First-principles data

We ran r2SCAN on Zr3Co2Ga4 (space group C2/m) and found that its ρ × λ (worst axis) is 43.0 ×10⁻¹⁶ Ω m².

When AlZnAu4Sc2 (space group R-3m) is calculated with r2SCAN, the D(E_F) with spin-orbit interaction is 0.43 per eV per atom.

We ran r2SCAN on CaH2Br2 (space group P-1) and found that its electron density-of-states effective mass is 3.4 mₑ, its effective density of states for electrons at room temperature is 1.6e+20 per cm³, its energy separation to the next conduction band is 0.04 eV, its hole effective mass is 2.3 mₑ, its valence-band density-of-states effective mass is 5.5 mₑ and its effective density of states in the valence band at room temperature is 3.2e+20 per cm³.

When In4Pt2YCa (space group Amm2) is calculated with r2SCAN, the ω_p is 4.34 eV, the RMS Fermi velocity is 6.24 ×10⁵ m/s, the ρλ is 17.3 ×10⁻¹⁶ Ω m², the ω_p,min is 4.02 eV, the Drude plasma energy (maximum over directions) is 4.68 eV and the resistivity scaling figure of merit ρλ for the best axis is 15.2 ×10⁻¹⁶ Ω m².

We ran r2SCAN on Y3Zn9Al2 (space group Immm) and found that its ω_p is 4.05 eV, its RMS Fermi velocity is 5.46 ×10⁵ m/s, its ρλ is 17.4 ×10⁻¹⁶ Ω m², its ω_p,min is 3.47 eV, its Drude plasma energy (maximum over directions) is 4.77 eV and its resistivity scaling figure of merit ρλ for the best axis is 13.1 ×10⁻¹⁶ Ω m².

When PdIrAs (space group P4/nmm) is calculated with r2SCAN, the interband part of Im ε(ω) at a photon energy of 3 eV is 14 and the interband part of Im ε(ω) at a photon energy of 5 eV is 8.3.

We ran r²SCAN+rVV10 on KGdMgTe3 (space group Cmcm) and found that its abs(m_spin) on Gd (SOC) is 7.00 Bohr magnetons.

When PtPdRhFe (space group I-4m2) is calculated with r2SCAN, the ω_p is 4.76 eV, the RMS Fermi velocity is 4.85 ×10⁵ m/s, the ρλ is 12.5 ×10⁻¹⁶ Ω m², the ω_p,min is 4.68 eV, the Drude plasma energy (maximum over directions) is 4.91 eV and the resistivity scaling figure of merit ρλ for the best axis is 10.8 ×10⁻¹⁶ Ω m².